Simulation summary

[r2SCAN] amorphous In-Ga-Zn oxide (In:Ga:Zn = 2:1:2), In atom (neighbours O at 2.06, 2.11, 2.19, 2.26, 2.29 and 2.49 Å; nearest metal Ga at 2.86 Å; 5.68 Å from the defect) at an O vacancy holding one H (charge 0; as H on metal; the missing O was bonded to 2 In and 1 Zn; nearest metals Zn at 1.8 Å, In at 2.2 Å, In at 2.3 Å, Zn at 2.9 Å and Ga at 3.5 Å) (remark: not checked against measurements; a learned potential made the glass; it may ionize in a larger cell; this method's Ga and In couplings were 30 to 70% too small in two measured radicals; the isotropic part lacks core polarization; this form is never the stable one in HSE06): ¹¹⁵In isotropic hyperfine coupling constant = 209 MHz, ¹¹⁵In hyperfine interaction along the principal axis of weakest coupling = 203 MHz, principal value of A(¹¹⁵In) with the second-largest magnitude = 204 MHz, principal ¹¹⁵In hyperfine coupling constant of greatest magnitude = 219 MHz
[r2SCAN] amorphous InGaZnO4 (cooled at 270 K/ps), In atom (neighbours O at 2.09, 2.15, 2.17 and 2.19 Å; nearest metal Zn at 2.97 Å; 2.38 Å from the defect) at an O vacancy holding one H (charge 0; as H on metal; the missing O was bonded to 1 In, 1 Ga and 2 Zn; nearest metals Ga at 1.8 Å, Zn at 1.9 Å, Zn at 2.2 Å, In at 2.4 Å and Zn at 3.4 Å) (remark: not checked against measurements; a learned potential made the glass; it may ionize in a larger cell; this method's Ga and In couplings were 30 to 70% too small in two measured radicals; the isotropic part lacks core polarization; this form is never the stable one in HSE06): ¹¹⁵In isotropic hyperfine coupling constant = 1450 MHz, ¹¹⁵In hyperfine interaction along the principal axis of weakest coupling = 1410 MHz, principal value of A(¹¹⁵In) with the second-largest magnitude = 1414 MHz, principal ¹¹⁵In hyperfine coupling constant of greatest magnitude = 1527 MHz
[r2SCAN] amorphous multicomponent oxide with In, Ga and Zn cations in a mole ratio of 2:1:3, In atom (neighbours O at 2.09, 2.20, 2.24, 2.27 and 2.31 Å; nearest metal Zn at 2.96 Å; 1.83 Å from the defect) at an O vacancy with one H 2.1 Å away (charge 0; as H on metal; the missing O was bonded to 2 In, 1 Ga and 1 Zn; the metals nearest to the vacant site are In at 1.7 Å, In at 1.8 Å, Ga at 2.5 Å, Zn at 2.6 Å and Zn at 3.2 Å) (remark: not checked against measurements; a learned potential made the glass; this method's Ga and In couplings were 30 to 70% too small in two measured radicals; the isotropic part lacks core polarization; this form is never the stable one in HSE06): ¹¹⁵In isotropic hyperfine coupling constant = 1415 MHz, ¹¹⁵In hyperfine interaction along the principal axis of weakest coupling = 1352 MHz, principal value of A(¹¹⁵In) with the second-largest magnitude = 1357 MHz, principal ¹¹⁵In hyperfine coupling constant of greatest magnitude = 1537 MHz
[r2SCAN] amorphous multicomponent oxide with In, Ga and Zn cations in a mole ratio of 3:1:1, In atom (neighbours O at 2.08, 2.13, 2.19 and 2.20 Å; nearest metal Ga at 3.05 Å; 1.87 Å from the defect) with the most spin in its sphere at an O vacancy holding one H (charge 0; as H on metal; the missing O was bonded to 2 In and 1 Zn; nearest metals In at 1.9 Å, Zn at 2.0 Å, In at 2.5 Å, Ga at 3.3 Å and In at 3.5 Å) (remark: not checked against measurements; a learned potential made the glass; it may ionize in a larger cell; this method's Ga and In couplings were 30 to 70% too small in two measured radicals; the isotropic part lacks core polarization; this form is never the stable one in HSE06): ¹¹⁵In isotropic hyperfine coupling constant = 3628 MHz, ¹¹⁵In hyperfine interaction along the principal axis of weakest coupling = 3532 MHz, principal value of A(¹¹⁵In) with the second-largest magnitude = 3533 MHz, principal ¹¹⁵In hyperfine coupling constant of greatest magnitude = 3819 MHz